Simulation summary

Calculations on SnGeSi in P3m1, No. 156 with optB88-vdW yield a mean density of states in a window of roughly ±0.4 eV centred on E$_F$ of 0.052 states/eV per atom.
With LDA, we obtain for PdS$_2$ in Pbca, No. 61 a mean density of states in a window of roughly ±0.4 eV centred on E$_F$ of 0.200 states/eV per atom.
Calculations on Mn on the W site (site 1 of 2) in Mo$_2$W$_2$TaC$_5$ in P3m1, No. 156 (doped with 16.7% manganese) with r2SCAN+SOC yield a mean density of states in a window of roughly ±0.4 eV centred on E$_F$ of 0.259 states/eV per atom.
With LDA, we obtain for ZnTaB$_4$ in Pmmm, No. 47 a mean density of states in a window of roughly ±0.4 eV centred on E$_F$ of 0.173 states/eV per atom.
With GGA-PBE, we obtain for neutral antisite Sb on the Ti sublattice in TiSb$_2$ in I4/mcm, No. 140 (calculated in a cell of 24 atoms) a mean density of states in a window of roughly ±0.4 eV centred on E$_F$ of 0.476 states/eV per atom.
With GGA-PBEsol, we obtain for F on the O site (next to 1 Pt and 2 Ru) in PtRuO$_4$ in Cmmm, No. 65 (1 of 16 replaced) a mean density of states in a window of roughly ±0.4 eV centred on E$_F$ of 0.552 states/eV per atom.
With LDA, we obtain for Mn on the Mo site in RhCu$_2$Mo in P$\bar{6}$m2, No. 187 (doped with 11.1% manganese) a mean density of states in a window of roughly ±0.4 eV centred on E$_F$ of 0.862 states/eV per atom, a spin polarisation of the electronic states near the Fermi level of 0.71 %, a total spin moment m$_s$ of the cell of 2.211 μB and a max. atomic spin moment m$_s$ of 1.806 μB.
With GGA-PBEsol, we obtain for PtBi2 in I4/mmm a mean density of states in a window of roughly ±0.4 eV centred on E$_F$ of 0.392 states/eV per atom.
Calculations on Zn on the Al site in Al$_2$AgCo in P4/mmm, No. 123 (1 of 16 replaced) with r²SCAN yield a mean density of states in a window of roughly ±0.4 eV centred on E$_F$ of 0.277 states/eV per atom, a spin polarisation of the electronic states near the Fermi level of 10.89 %, a total spin moment m$_s$ of the cell of 4.853 μB and a max. atomic spin moment m$_s$ of 0.764 μB.
Calculations on Si substituting for Al (site 3 of 4) in TiMoAl4 in Amm2 (1 in 24) with r2SCAN+rVV10 yield a mean density of states in a window of roughly ±0.4 eV centred on E$_F$ of 0.552 states/eV per atom.
With GGA-PBEsol, we obtain for ordered Hf$_{0.8}$Zr$_{0.2}$C in Immm, No. 71 a mean density of states in a window of roughly ±0.4 eV centred on E$_F$ of 0.152 states/eV per atom.
With BLYP, we obtain for neutral antisite Hf on the In sublattice in InHf$_2$C MAX phase in P6$_3$/mmc, No. 194 (calculated in a cell of 32 atoms) a mean density of states in a window of roughly ±0.4 eV centred on E$_F$ of 0.417 states/eV per atom.
With GGA-PBEsol, we obtain for C on the N site (site 2 of 5) in Ga$_6$N$_5$P in P3m1, No. 156 (1 of 15 replaced) a mean density of states in a window of roughly ±0.4 eV centred on E$_F$ of 0.037 states/eV per atom.
Calculations on Hg on the Al site (site 4 of 5) in ordered W$_{0.5}$Mo$_{0.5}$Al$_5$ in P312, No. 149 (1 of 30 replaced) with GGA-PBEsol yield a mean density of states in a window of roughly ±0.4 eV centred on E$_F$ of 0.206 states/eV per atom.
With r²SCAN, we obtain for a neutral missing W atom (next to 3 Ge and 7 Si) in ordered WGe$_{0.25}$Si$_{1.75}$ in Amm2, No. 38 (calculated in a cell of 36 atoms) a mean density of states in a window of roughly ±0.4 eV centred on E$_F$ of 0.126 states/eV per atom.
With GGA-PBE, we obtain for Te on the Se site (next to 3 Mo) in MoTaS$_2$Se$_2$ in P3m1, No. 156 (1 of 8 replaced) a mean density of states in a window of roughly ±0.4 eV centred on E$_F$ of 0.354 states/eV per atom.
Calculations on Se on the P site (next to 3 Mn and 6 Ni) in NiMnP in P$\bar{6}$2m, No. 189 (doped with 16.7% selenium) with vdW-DF-cx yield a mean density of states in a window of roughly ±0.4 eV centred on E$_F$ of 0.698 states/eV per atom, a spin polarisation of the electronic states near the Fermi level of -40.19 %, a total spin moment m$_s$ of the cell of 13.05 μB and a max. atomic spin moment m$_s$ of 2.279 μB.
With GGA-PBEsol, we obtain for TaPt$_6$GeSi in P$\bar{6}$, No. 174 a mean density of states in a window of roughly ±0.4 eV centred on E$_F$ of 0.362 states/eV per atom.
With GGA-PBE, we obtain for Zn on the In site in InZr$_2$C MAX phase in P6$_3$/mmc, No. 194 (doped with 25% zinc) a mean density of states in a window of roughly ±0.4 eV centred on E$_F$ of 0.459 states/eV per atom.
Calculations on Ni3RuSi8 in Pm-3m with r²SCAN yield a mean density of states in a window of roughly ±0.4 eV centred on E$_F$ of 0.202 states/eV per atom.
Calculations on ordered Hf$_{0.2}$Zr$_{0.8}$N in C2/m, No. 12 with vdW-DF-cx yield a mean density of states in a window of roughly ±0.4 eV centred on E$_F$ of 0.338 states/eV per atom.
With GGA-PBE, we obtain for Pt on the Ir site in C15 Ir$_2$Sc (doped with 6.25% platinum) a mean density of states in a window of roughly ±0.4 eV centred on E$_F$ of 0.774 states/eV per atom.
Calculations on a neutral missing In atom (site 2 of 2) in ordered In$_{0.5}$Ga$_{0.25}$Al$_{0.25}$Sb in P3m1, No. 156 (calculated in a cell of 32 atoms) with PBE+D4 (remark: doubtful: the cell isn't fully relaxed) yield a mean density of states in a window of roughly ±0.4 eV centred on E$_F$ of 0.270 states/eV per atom.
Calculations on H on the O site in Os$_2$CsO$_6$ in I4$_1$/amd, No. 141 (1 of 24 replaced) with GGA-PBEsol (remark: doubtful: the average over energy may be far from the value at the Fermi level itself, and can even change the other way) yield a mean density of states in a window of roughly ±0.4 eV centred on E$_F$ of 0.543 states/eV per atom.